With SevenNet-0 (machine-learned potential), we obtain for Al4BAs5 (R3m) (remark: without LO-TO splitting) a highest Γ-point phonon frequency of 521 cm^-1.
With rVV10, we obtain for Hf2SnS3Se3 (P3m1) (-3% biaxial strain in the (0001) plane) (remark: without LO-TO splitting) a highest Γ-point phonon frequency of 344 cm^-1.